An oxygen divacancy (V_{O}–V_{O}) in sapphire (aluminum(III) oxide) (charge +1, spin 1/2, about Ci symmetry, nucleus: Al with 5 O at 1.80 to 1.97 Å, 2.92 Å from the atom with the most spin, mean of 2 alike) was studied in PBEsol on HSE06 geometries (remark: the isotropic part lacks core polarization), where its isotropic ²⁷Al hyperfine coupling a equals 30.2 MHz and its axial ²⁷Al hyperfine coupling b (A∥ = a + 2b) equals 4.62 MHz.